First-principles data

With DFT (PBEsol), we obtain for Ag2Te2S [C2/m, monoclinic] a formation energy per atom of 0.03 eV atom⁻¹.
With PET-MAD-S 1.6 (machine-learned potential), we obtain for ScAuSn [P-62m] a formation energy per atom of -0.65 eV atom⁻¹.